Calculations on TiMoN2 (P-3m1) with GGA-PBE yield a formation energy of -1.0 eV/atom.

Calculations on tetragonal Fe1 Ir1 Re1 Ti1 (P4mm) with LDA (remark: doubtful) yield a density of states within about 0.2 eV of the Fermi level of 0.909 states/eV per atom and a spin polarisation near the Fermi level of 7.00 %.

Calculations on rhombohedral Cd2 S1 Se1 (R-3m) with GGA-PBEsol yield a volume of 21 Å³/atom.

Calculations on MoWSSe3 (P3m1) (+1.5% uniaxial strain along [0001]) with GW (G0W0@PBE) (remark: doubtful: the result may have an error that comes from the set-up or the analysis) yield a calculated band gap of 1.2 eV.